Within DFT-r2SCAN, the Mo_In defect in zinc-blende indium monoarsenide (charge state +1, 2 unpaired electrons) (remark: the host's gap nearly or wholly closes in this functional) is found to have a spring constant along the Mo–As axis for each of the 4 nearest As atoms of 7.4 eV/Å².